Calculations on Sb on B's site in zinc-blende BP [F-43m] (charge +1, 1 unpaired electron) with PBEsol (partly with r2SCAN force constants) + T-matrix (remark: not checked against measurements; leaves out scattering by the defect's spin or reorientation; from a small supercell, whose images affect the defect strongly) yield a phonon frequency at the scattering resonance of 2.7 THz.
With r2SCAN + T-matrix, we obtain for a substitutional erbium impurity (ErSi) in Si (charge state -1, Er relaxed off-center) (remark: not checked against measurements; rough, as an atom is too loosely held to be harmonic) a phonon frequency at the scattering resonance of 0.98 THz.
Calculations on tantalum in an interstitial position (Ta$_\text{i}$) in AlN (net charge +5 e) with HSE06 (partly with r2SCAN force constants) + T-matrix (remark: not checked against measurements; the defect's scattering is probably a little low; a weak resonance can come from the cell's size) yield a phonon frequency at the scattering resonance of 2.6 THz.
Calculations on a substitutional nickel impurity (NiC) in cubic C [Fd$\bar{3}$m, #227] (charge state -1, 3 unpaired electrons) with r2SCAN + T-matrix (remark: not checked against measurements; leaves out scattering by the defect's spin or reorientation) yield a phonon frequency at the scattering resonance of 8.0 THz.
Calculations on boron in an interstitial position (B$_\text{i}$) in 4H-CSi (4H, q = +1) with HSE06 (partly with r2SCAN force constants) + T-matrix (remark: not checked against measurements; the defect's scattering is probably a little low; a weak resonance can come from the cell's size; from a small supercell, whose images affect the defect strongly) yield a phonon frequency at the scattering resonance of 6.7 THz.
Calculations on a potassium atom occupying a gallium lattice site (KGa) in AsGa (charge state -2, K relaxed off-center) with HSE06 (partly with r2SCAN force constants) + T-matrix (remark: not checked against measurements; the defect's scattering is probably a little low; a weak resonance can come from the cell's size; from a small supercell, whose images affect the defect strongly; rough, as an atom is too loosely held to be harmonic) yield a phonon frequency at the scattering resonance of 1.3 THz.
Calculations on an antimony atom occupying a gallium lattice site (SbGa) in rhombohedral GaInO$_{4}$Zn [R3m, #160] (ordered cell, neutral defect) with HSE06 (partly with r2SCAN force constants) + T-matrix (remark: not checked against measurements; the real, disordered material conducts heat much less well) yield a phonon frequency at the scattering resonance of 1.5 THz.
With HSE06 (partly with r2SCAN force constants) + T-matrix, we obtain for a silicon atom occupying a beryllium lattice site (SiBe) in wurtzite BeO (electrically neutral) (remark: not checked against measurements) a phonon frequency at the scattering resonance of 3.4 THz.